VASP (PBEsol) predicts that H in Pd (1000 ppm vacancies, 150°C) has a migration barrier of 0.318 eV, a trap's binding energy of 0.182 eV and a log10 of the apparent D in m²/s of -10.56. Our DFT code (LDA) gives H in Cu doped with 10 ppm Ti at T = 250 °C a migration barrier of 0.406 eV, a trap's binding energy of 0.118 eV, a log10 of the apparent Sieverts' constant in mol/(m³ Pa^½) of -2.10 and a log10 of the permeability in mol/(m s Pa^½) of -12.30. GGA-PBE predicts that hydrogen in rhodium with 2500 ppm of iridium at +1.5 GPa and 150°C (remark: positive pressure is hydrostatic tension) has a migration barrier of 0.468 eV and a trap's binding energy of -0.0124 eV.